Calculated properties

Zr2Co15Ni2 in R-3m, No. 166 was studied in r2SCAN, where its magnetisation equals 1.29 T and its spin polarisation at Fermi level equals -55 %. MgMo2Si2 in P4/mbm, No. 127 was studied in r2SCAN, where its mean Bader charge (Mg) equals 1.61 e, its mean Bader charge (Mo) equals -0.08 e and its mean Bader charge (Si) equals -0.72 e. CsMgAsCl6 in P312, No. 149 was studied in r²SCAN+rVV10, where its quadrupole coupling size (Mg) equals 0.208 MHz, its highest NQR line (Mg) equals 0.062 MHz, its field gradient Vzz (As) equals -0.27 ×10²¹ V/m², its field gradient's asymmetry (As) equals 0.00, its quadrupole coupling size (As) equals 2.01 MHz and its highest NQR line (As) equals 1.01 MHz. C8H8Cl2CuN4O8 in C2/c, No. 15 was studied in r²SCAN+rVV10, where its quadrupole coupling size (Cl) equals 2.46 MHz and its highest NQR line (Cl) equals 1.26 MHz. Tl4La3InS8 in R-3m was studied in r²SCAN+rVV10, where its mean Bader basin volume (Tl) equals 30.8 Å³, its mean Bader basin volume (La) equals 21.1 Å³, its mean Bader basin volume (In) equals 16.5 Å³ and its mean Bader basin volume (S) equals 30.0 Å³. CsRbAuP in P21/m, No. 11 was studied in r2SCAN, where its r2SCAN gap without the coupling equals 0.93 eV. CsKBiO3 in C2/c was studied in r2SCAN, where its volume equals 21.9 Å³/atom. Within r2SCAN, HfNbSnC in P63mc is found to have a states at Fermi level with spin-orbit coupling of 0.57 per eV per atom. Within r2SCAN, Sr2Mg15Zn2 in R-3m, No. 166 is found to have a width of hyperbolic range of 0.00 eV and a mean interband ε2 from 800 to 2500 nm of 57. Within r2SCAN, ScCoIr2B2 in Cmmm is found to have an absorption of a small sphere in water (400 to 700 nm) of 12 μm²/μm³ and an absorption of a small sphere in water (700 to 1350 nm) of 4.2 μm²/μm³. KInPuCl5 in P-1, No. 2 was studied in r²SCAN+rVV10, where its net magnetic moment equals 0.62 μB/atom. Tl3Bi2InTe6 in C2/m, No. 12 was studied in r²SCAN+rVV10, where its volume equals 33.8 Å³/atom. La3YGe2C in Immm, No. 71 was studied in r2SCAN, where its wavelength (dip in reflectance) equals 420 nm and its reflectance (dip in reflectance) equals 38 %. RbCrSn2Cl8 in P-1, No. 2 was studied in r²SCAN+U+rVV10, where its formation energy equals -1.43 eV/atom. NaLi2GdBi2 in P-3m1, No. 164 was studied in HSE06, where its calculated band gap equals 0.23 eV. Within r2SCAN, GaTaO4 in Pna21, No. 33 is found to have a distance to the next valence band of 0.00 eV.